Simulation summary

Task: estimate the HSE06 result for TaPt2 (Immm).
Answer: electronic DOS in a window of about ±0.2 eV centered on the Fermi energy 0.418 states/eV per atom, avg. Fermi velocity vF 7.433 10⁵ m/s, VRH shear modulus G 116.0 GPa, VRH-averaged elastic modulus E 305.8 GPa, νH 0.318 and longitudinal sound velocity vl (polycrystalline) 4.646 km/s